Computed values

r2SCAN predicts that WC-type HfS (space group P-6m2) has a formation energy from the elements of -1.69 eV/atom.
PBE predicts that Sr3Au2Te2 (space group R-3m) has a formation energy from the elements of -1.30 eV/atom.
r2SCAN gives SrCu4Sb2 (space group R-3m) (element: Cu) an avg. screening shift (Cu 2p3/2) of 0.37 eV.
the Bethe-Salpeter equation (on r2SCAN's bands) predicts that disodium peroxide (space group P-62m) (gap: G0W0) has a S_1 exciton binding energy (BSE) of 2.846 eV, an offset of the lowest optically bright exciton above S_1 of 2026 meV, an E(first non-dark singlet) − E(S_1) of 0.000 meV, a total oscillator strength f_tot of the first bright exciton of 0.38 per nm³, a polarization-maximized oscillator strength of the lowest bright excitonic transition of 0.6 per nm³ and a ΔE_ST of 1106.9 meV.
r2SCAN+rVV10 predicts that NaAg3Sc4S8 (space group P-3m1) has a lowest zone-center optical phonon frequency of 33 cm^-1 and a highest zone-centre phonon wavenumber with the longitudinal-optical (LO) correction of 387 cm^-1.
r2SCAN gives rubidium germanium tribromide (space group R3c) a density of 3.64 g/cc, an energy relative to competing phases of 13 meV/atom and an atomisation energy per atom of 2.91 eV/atom.
r2SCAN predicts that SrScS2 (space group R-3m) has an average volume per atom of 21.8 Å³/atom.
r2SCAN with independent particles and G0W0's gap gives As8O11 (space group P1) a high-frequency dielectric constant ε_∞ in the independent-particle approximation of 3.59, an Abbe no. of 29.7, a spread of the absorption onset energy E_onset between polarisations of 0.38 eV and an absorption coefficient at 230 nm of 26.57 per μm.
r2SCAN gives LiCu4Br5 (space group Imm2) a calculated E_g of 1.26 eV.
r2SCAN gives NpIr2Si2 (space group P4/nmm) a maximum local moment m_max of 3.58 μ_B, a saturation magnetization of 0.00 T, a magnitude of the spin polarisation of the Fermi-level density of states of 0.0 % and an energy gain of the FM state over the most stable alternative spin configuration of -19 meV per magnetic atom.
TASK predicts that silver hexacyanoiridate(III) (space group Cm) has a calculated E_g^dir − E_g (TASK) of 0.25 eV.
isotropic Eliashberg theory in PBEsol predicts that LiLuTl6 (space group Fm-3m) has a superconducting transition temperature from isotropic Eliashberg theory of 2.3 K.
PBEsol predicts that ScZrHg (space group I4mm) has a resistivity ρ at 300 K of 36.5 micro-ohm cm.
r2SCAN+rVV10 predicts that Li2CdBr4 (space group Pmn21) has a formation energy from the elements of -1.39 eV/atom.
PBEsol, quasi-harmonic to first order predicts that Hf2Zr3Si5 (space group Cmcm) has an orientationally averaged linear TEC α at T = 300 K (GGA-PBEsol) of 7.4 ×10⁻⁶ K⁻¹, an average linear thermal expansion coefficient from 300 to 1000 K calculated with PBEsol of 8.1 ×10⁻⁶ K⁻¹, a thermodynamic Gruneisen parameter γ_th from PBEsol at T = 300 K of 1.57 and a PBEsol temperature derivative of pressure at constant volume at 300 K of 3.37 MPa/K.
r2SCAN+rVV10 predicts that TlPb2Se2F (space group P3m1) has a formation energy from the elements of -1.05 eV/atom.